Computed values

Cs2HPO4·2H2O [P21/c] | r²SCAN | specific heat c_v at 298 K: 0.499 J g⁻¹ K⁻¹
Cs2Mg(SCN)4·2H2O [C2/c] | r²SCAN+rVV10 | specific heat c_v at 298 K: 0.643 J g⁻¹ K⁻¹
SrSbO2Cl [Cmcm] | r²SCAN | specific heat c_v at 298 K: 0.386 J g⁻¹ K⁻¹
SbF5 (antimony pentafluoride) [C2/c] | r²SCAN+rVV10 | specific heat c_v at 298 K: 0.551 J g⁻¹ K⁻¹